Calculations on the hexagonal NbN(101̄0)/cubic Li₂Te(111) interface, lattice match 2 with r2SCAN+rVV10 with HSE06 band edges (remark: this method failed a lab check: a barrier's change between two metals on one substrate) yield an electron barrier of 2.87 eV and a hole barrier of 0.0456 eV.